At the r2SCAN ΔSCF level, a nearest-neighbor P_Si–H_i pair in zircon-type hafnium(IV) silicate (charge -2, atom: P with 3 O at 1.57 to 1.60 Å and 1 Si at 2.30 Å, part of the defect) (remark: such values missed their lab check, which had only other elements) shows a P 2p binding energy minus that of phosphorus substituting for silicon in charge state +1 of -3.05 eV, an initial-state P 2p binding-energy shift with respect to the P_Si defect with charge +1 of -2.70 eV and a P 2p XPS shift due to final-state effects (referenced to phosphorus substituting for silicon in the +1 charge state) of -0.35 eV. At the r2SCAN ΔSCF level, a nearest-neighbor Hf_Si–P_Si pair in β-trisilicon tetranitride (space group P63/m) (charge +1, atom: P with 4 N at 1.60 to 1.66 Å, part of the defect) (remark: such values missed their lab check, which had only other elements) shows a P 2p binding energy minus that of phosphorus substituting for silicon in charge state +1 of -0.24 eV, an initial-state P 2p binding-energy shift with respect to the P_Si defect with charge +1 of -0.26 eV and a P 2p XPS shift due to final-state effects (referenced to phosphorus substituting for silicon in the +1 charge state) of 0.02 eV. According to HSE06 ΔSCF on r2SCAN geometries, a nearest-neighbor V_Ga–V_P pair in zincblende gallium monophosphide (charge -2, atom: P with 3 Ga at 2.31 to 2.32 Å, 2.1 Å from the defect) (remark: such values missed their lab check, which had only other elements; one k-point can split like atoms by about 0.3 eV) has a P 2p core-level shift relative to the perfect crystal of -1.47 eV.